{"formula": "Cr2Se2ClI", "sg": "Pmm2", "case": "ultrathin sheet, thickness of 2 layers", "xc": "HSEsol", "remark": "doubtful", "E_vac − E_VBM [eV]": 6.7}
{"formula": "Na3KO2", "sg": "Imma", "xc": "hybrid DFT (HSE06)", "volume [Å3/atom]": 19}